Computed values

Task: estimate the PBEsol result for the band of the O-C stretch of CH2 bonded to C and O (mixed with the skeletal bend at CH2 bonded to C and O; rock of CH2 bonded to C and O; the lower in wavenumber of 2 such; one mode per cell) at the reacting site after the step O-HfCl3* + glycol → O-HfCl2(OCH2CH2OH)* + HCl (earlier: HfCl4 binds at O-H and loses Cl as HCl) on hydroxylated α-cristobalite SiO2(101) (single silanols, 4.9 OH/nm²) (cell area 1.6 nm²) (remark: not checked against measurements; another conformer than in r2SCAN+rVV10; the product may have lower forms).
Answer: IR intensity per cell from the dynamic dipole normal to the surface 140 km/mol